[vdW-DF] SbGa3P4 in P3m1: DOS within ~0.2 eV of EF = 0.295 states/eV per atom
[LAK] Ti3VB4 in Cm, +1.5% uniaxial strain along [100]: DOS within ~0.2 eV of EF = 0.428 states/eV per atom
[PET-OMat-S (machine-learned potential)] CrNb₂CN₂ in I4/mmm: E_form = -0.58 eV atom⁻¹
[r²SCAN+D3(BJ)] InBi (indium monobismuthide) in P4/nmm, +0.8% biaxial strain parallel to (110) (remark: doubtful: the k-mesh, or the interpolation on it, may be too coarse): DOS within ~0.2 eV of EF = 0.235 states/eV per atom, average band velocity magnitude at EF = 5.971 10⁵ m/s
[LDA] PtTaF₆ in C2/m, -1.2% biaxial strain parallel to (100): DOS within ~0.2 eV of EF = 0.462 states/eV per atom, energy difference ΔE with respect to the unstrained lattice = 0.759 meV per atom, average in-plane stress (tensile positive) = -0.809 GPa
[PBEsol] PtF₂ (platinum(II) fluoride) in P4₂/mnm (remark: doubtful: a missing or small moment may come from starting with too little spin, or none): calculated band-gap energy = 0.00 eV
[r²SCAN] NdAuIn₃ in I4mm: total magnetic moment per atom = 0.72 Bohr magnetons per atom
[r²SCAN] PbCdS₂ in I4̄2d, in the unit cell of PbZnS₂: mean nearest-neighbour distance = 2.530 Å, average Cd-site bond length (4 nearest neighbors) = 2.457 Å